Compound	Case	Method	Remark	Trap level Et(+2/+1) measured from EV of the MoS₂ monolayer [eV]
an S vacancy with added 2 H near the interface of amorphous HfO2 on monolayer MoS2	1.5 Å into the monolayer MoS2 from interface 1	TASK	one site in one model; the passivant doesn't stay bonded at the defect; its depth differs with its charge; a broken-symmetry spin state; the same calculation in HSE06 missed its lab check	1.22